Simulation summary

With DFT (r2SCAN), we obtain for Ac$_{2}$GeF$_{8}$ (No. 5) a formation enthalpy of -3.83 eV/atom.
Calculations on AlCo$_{2}$Zr$_{2}$ (No. 65) with DFT (r2SCAN) yield a formation enthalpy of -0.32 eV/atom.
Calculations on V$_{2}$ScNaO$_{7}$ (No. 5) with DFT (r2SCAN) yield a formation enthalpy of -2.86 eV/atom.
Calculations on Pt$_{3}$MoSi$_{4}$ (No. 62) with DFT (r2SCAN) yield a formation enthalpy of -0.66 eV/atom.
With DFT (r2SCAN), we obtain for Nb$_{5}$HfC$_{6}$ (No. 12) a formation enthalpy of -0.72 eV/atom.
With DFT (r2SCAN), we obtain for NaLiSnO3 (C2/m) a formation enthalpy of -1.99 eV/atom.
With DFT (r2SCAN), we obtain for SrCPH$_{6}$I$_{3}$ (No. 6) a formation enthalpy of -0.64 eV/atom.
Calculations on Sr6Pd2Cu (C2/m) with r²SCAN+rVV10 yield a formation enthalpy of -0.22 eV/atom.
Calculations on Fe$_{3}$CrV$_{2}$P$_{6}$O$_{24}$ (No. 1) with r²SCAN+U yield a formation enthalpy of -2.33 eV/atom.
With DFT (r2SCAN), we obtain for AuPtAgO$_{4}$ (No. 74) a formation enthalpy of -0.30 eV/atom.
Calculations on C14H19NO4 (P21) with r²SCAN+rVV10 yield a formation enthalpy of -0.31 eV/atom.
Calculations on Ir$_{6}$Ni$_{5}$Cr (No. 12) with DFT (r2SCAN) yield a formation enthalpy of 0.00 eV/atom.
Calculations on In$_{2}$Pt$_{9}$Co (No. 123) with DFT (r2SCAN) yield a formation enthalpy of -0.32 eV/atom.
Calculations on CuYbCeTe$_{3}$ (No. 63) with r²SCAN+rVV10 yield a formation enthalpy of -1.31 eV/atom.
Calculations on Zn$_{3}$NbHf$_{4}$ (No. 123) with DFT (r2SCAN) yield a formation enthalpy of -0.16 eV/atom.
Calculations on La7Ru2Ge2 (Imm2) with DFT (r2SCAN) yield a formation enthalpy of -0.52 eV/atom.
With DFT (r2SCAN), we obtain for Pd$_{8}$CrV$_{2}$ (No. 12) a formation enthalpy of -0.23 eV/atom.
Calculations on C$_{10}$H$_{14}$N$_{4}$O$_{2}$ (No. 9) with r²SCAN+rVV10 yield a formation enthalpy of -0.15 eV/atom.
With r²SCAN+rVV10, we obtain for C21H15NO3 (P-1) a formation enthalpy of -0.13 eV/atom.
Calculations on UIBrF (No. 160) with r²SCAN+rVV10 yield a formation enthalpy of -2.36 eV/atom.
With DFT (r2SCAN), we obtain for CuTa$_{5}$ (No. 12) a formation enthalpy of 0.07 eV/atom.
With r²SCAN+U, we obtain for inverse spinel Fe$_{2}$NiO$_{4}$ (No. 91) a formation enthalpy of -1.60 eV/atom. When Fe2NiO4 (Fd-3m) is measured, the formation enthalpy is -1.6007 eV/atom.
Calculations on Sr2N2Cl (C2/c) with DFT (r2SCAN) yield a formation enthalpy of -1.38 eV/atom.
With DFT (r2SCAN), we obtain for Na$_{3}$SbO$_{9}$P$_{2}$ (No. 19) a formation enthalpy of -2.23 eV/atom.